| Compound | Space group | Theory | E_surf [J/m²] |
|---|---|---|---|
| W3Lu2Ba6O18(0001) surface | R-3m, no. 166 | r2SCAN | 0.54 |